Calculated properties

1. Br₆CaRbSc [P3̄1c, no. 163]: r2SCAN+rVV10 shifted to the HSE06 gap absorption threshold for vertical transitions at α = 1 μm⁻¹ 4.92 eV, calculated absorption edge offset above Eg 0.00 eV, absorption threshold for vertical transitions at α = 10 μm⁻¹ 4.96 eV, direct optical absorption coefficient α at λ = 589 nm 0.00 per μm, ideal PCE at 0.5 μm absorber thickness (direct transitions only) 0.0 %